* bare germanium (001) wafer surface, 2×1 reconstructed, reaction InCl3(g) → InCl2* + Cl* (dissociative adsorption; the two halves go to neighbouring atoms of two dimers in one row) at whichever two nearby dimer atoms give the lowest path (bare Ge and bare Ge), surface cell area 2.56 nm²: r2SCAN+rVV10 (remark: the saddle may be that of another motion) R(In-Ge) in the transition-state geometry, new bond 2.61 angstrom, R(Cl-Ge) in the transition-state geometry, new bond 2.22 angstrom, TS bond length of the In–Cl bond that is cleaved 4.24 angstrom, lower bound on the TS imaginary frequency 17 cm^-1